crystal	functional	computed smallest direct gap [eV]	experiment
wurtzite BeTe	DFT (LDA)	2.704	BeTe (F-43m): smallest direct gap = 4.1 eV (298 K)